Calculated properties

Within r2SCAN+rVV10, H/Al(110) with 13.3 H atoms nm⁻² adsorbed on the originally clean surface (0.90 nm² supercell) (remark: a rebuilt layer, which a real surface needn't reach; from a provisional projection) is found to have a bond-averaged H-Al ICOHP for added H atoms with Al coordination number 2 of -3.08 eV and a mean ICOBI per H–Al bond, added H with 2 Al neighbours of 0.41.